{"formula": "HfAg", "sg": "P4/nmm, #129", "case": "structure optimized with r2SCAN", "xc": "LAK + Boltzmann transport with a constant mean free path", "remark": "the same calculation in r2SCAN missed its lab check", "single-band carrier concentration at 295 K from the absolute value of the mean RH [×10²² cm⁻³]": 4.52, "μH/λ at 295 K (mean free path λ in nm) [cm²/(V s)]": 0.945}
{"formula": "Y2Ni3Si5", "sg": "Ibam, #72", "case": "structure optimized with r2SCAN, axes chosen so that b > a > c", "xc": "r²SCAN+SOC + Boltzmann transport with a constant mean free path", "remark": "the same calculation in r2SCAN missed its lab check", "single-band carrier concentration at 295 K from the absolute value of the mean RH [×10²² cm⁻³]": 0.699, "μH/λ at 295 K (mean free path λ in nm) [cm²/(V s)]": 3.72}
{"formula": "YCo2Si2", "sg": "I4/mmm, #139", "case": "structure optimized with r2SCAN", "xc": "r²SCAN+SOC + Boltzmann transport with a constant mean free path", "remark": "the same calculation in r2SCAN missed its lab check", "single-band carrier concentration at 295 K from the absolute value of the mean RH [×10²² cm⁻³]": 5.33, "μH/λ at 295 K (mean free path λ in nm) [cm²/(V s)]": 0.784}
{"formula": "MoP4 (molybdenum tetraphosphide)", "sg": "C2/c, #15", "case": "at the r2SCAN equilibrium geometry, lattice constants ordered a < c < b", "xc": "PBEsol + Boltzmann transport with a constant mean free path", "remark": "the same calculation in r2SCAN missed its lab check", "single-band carrier concentration at 295 K from the absolute value of the mean RH [×10²² cm⁻³]": 0.256, "μH/λ at 295 K (mean free path λ in nm) [cm²/(V s)]": 2.15}
{"formula": "B2 ScRu", "sg": "Pm-3m", "case": "r2SCAN structure", "xc": "PBEsol + Boltzmann transport with a constant mean free path", "remark": "the same calculation in r2SCAN missed its lab check", "single-band carrier concentration at 295 K from the absolute value of the mean RH [×10²² cm⁻³]": 6.72, "μH/λ at 295 K (mean free path λ in nm) [cm²/(V s)]": 1.50}
{"formula": "Ti2SnC MAX phase", "sg": "P63/mmc", "case": "r2SCAN structure", "xc": "HSE06 + Boltzmann transport with a constant mean free path", "remark": "the same calculation in r2SCAN missed its lab check; so anisotropic that a polycrystal's value can lie far from the mean", "single-band carrier concentration at 295 K from the absolute value of the mean RH [×10²² cm⁻³]": 4.36, "μH/λ at 295 K (mean free path λ in nm) [cm²/(V s)]": 1.09}
{"formula": "NiPdP", "sg": "P-62m, #189", "case": "structure optimized with r2SCAN", "xc": "r²SCAN+SOC + Boltzmann transport with a constant mean free path", "remark": "the same calculation in r2SCAN missed its lab check", "single-band carrier concentration at 295 K from the absolute value of the mean RH [×10²² cm⁻³]": 5.36, "μH/λ at 295 K (mean free path λ in nm) [cm²/(V s)]": 0.913}
{"formula": "Zr2Ni7", "sg": "C2/m", "case": "r2SCAN structure, axes a < c < b", "xc": "r²SCAN + Boltzmann transport with a constant mean free path", "remark": "this method missed its lab check; the bands' parts of the mean Hall coefficient nearly cancel, so unequal scattering could change even its sign", "single-band carrier concentration at 295 K from the absolute value of the mean RH [×10²² cm⁻³]": 5.56, "μH/λ at 295 K (mean free path λ in nm) [cm²/(V s)]": 0.858}
{"formula": "koutekite (Cu5As2)", "case": "structure optimized with r2SCAN, axes chosen so that b > a > c", "xc": "LAK + Boltzmann transport with a constant mean free path", "remark": "the same calculation in r2SCAN missed its lab check", "single-band carrier concentration at 295 K from the absolute value of the mean RH [×10²² cm⁻³]": 4.90, "μH/λ at 295 K (mean free path λ in nm) [cm²/(V s)]": 0.876}
{"formula": "Hf3Te2", "sg": "I4/mmm, #139", "case": "structure optimized with r2SCAN", "xc": "LAK + Boltzmann transport with a constant mean free path", "remark": "the same calculation in r2SCAN missed its lab check; without dispersion, so weakly bound layers or chains may lie too far apart; so anisotropic that a polycrystal's value can lie far from the mean", "single-band carrier concentration at 295 K from the absolute value of the mean RH [×10²² cm⁻³]": 1.91, "μH/λ at 295 K (mean free path λ in nm) [cm²/(V s)]": 1.16}
{"formula": "Ti3AuH3", "sg": "Pm-3n, #223", "case": "structure optimized with r2SCAN", "xc": "LAK + Boltzmann transport with a constant mean free path", "remark": "the same calculation in r2SCAN missed its lab check", "single-band carrier concentration at 295 K from the absolute value of the mean RH [×10²² cm⁻³]": 1.70, "μH/λ at 295 K (mean free path λ in nm) [cm²/(V s)]": 2.08}
{"formula": "Sr4In2N", "sg": "I41/amd, #141", "case": "structure optimized with r2SCAN", "xc": "LAK + Boltzmann transport with a constant mean free path", "remark": "the same calculation in r2SCAN missed its lab check; so anisotropic that a polycrystal's value can lie far from the mean", "single-band carrier concentration at 295 K from the absolute value of the mean RH [×10²² cm⁻³]": 0.396, "μH/λ at 295 K (mean free path λ in nm) [cm²/(V s)]": 3.98}
{"formula": "vulcanite copper monotelluride", "case": "r2SCAN-relaxed structure, a < b < c", "xc": "PBEsol + Boltzmann transport with a constant mean free path", "remark": "the same calculation in r2SCAN missed its lab check; without dispersion, so weakly bound layers or chains may lie too far apart; the lattice has imaginary phonons at 295 K in one or more functionals; so anisotropic that a polycrystal's value can lie far from the mean; numerically unsure, as it hardly conducts in one direction", "single-band carrier concentration at 295 K from the absolute value of the mean RH [×10²² cm⁻³]": 3.76}
{"formula": "orthorhombic Ni3Sb", "case": "at the r2SCAN equilibrium geometry, lattice constants ordered a < c < b", "xc": "r²SCAN + Boltzmann transport with a constant mean free path", "remark": "this method missed its lab check; the bands' parts of the mean Hall coefficient nearly cancel, so unequal scattering could change even its sign", "single-band carrier concentration at 295 K from the absolute value of the mean RH [×10²² cm⁻³]": 46.1, "μH/λ at 295 K (mean free path λ in nm) [cm²/(V s)]": 0.157}
{"formula": "Pd5GaAs", "sg": "P4/mmm, #123", "case": "structure optimized with r2SCAN", "xc": "r²SCAN+SOC + Boltzmann transport with a constant mean free path", "remark": "the same calculation in r2SCAN missed its lab check", "single-band carrier concentration at 295 K from the absolute value of the mean RH [×10²² cm⁻³]": 3.92, "μH/λ at 295 K (mean free path λ in nm) [cm²/(V s)]": 0.425}
{"formula": "Zr6CoAs2", "sg": "P-62m, #189", "case": "structure optimized with r2SCAN", "xc": "PBEsol + Boltzmann transport with a constant mean free path", "remark": "the same calculation in r2SCAN missed its lab check; so anisotropic that a polycrystal's value can lie far from the mean", "single-band carrier concentration at 295 K from the absolute value of the mean RH [×10²² cm⁻³]": 2.41, "μH/λ at 295 K (mean free path λ in nm) [cm²/(V s)]": 1.75}